First-principles data

Crystal	Space group	Functional	Elastic constant C13 [GPa]	Elastic constant C33 [GPa]	Elastic constant C44 [GPa]	Poisson's ratio (Hill average)
ScPtCu	I4mm	DFT-PBEsol	112.1	251.8	55.29	0.379